Compound; System; Functional; Shortest bond from adsorbate Cl to surface Ga [Å]; Shortest bond from adsorbate Hf to surface N [Å]; Largest change in Hf-Cl bond length on adsorption [Å]
HfCl4 adsorbed at the bare (10-10) facet of GaN; coverage 1.01 per nm², intact; r2SCAN+rVV10; 2.36; 2.10; 0.339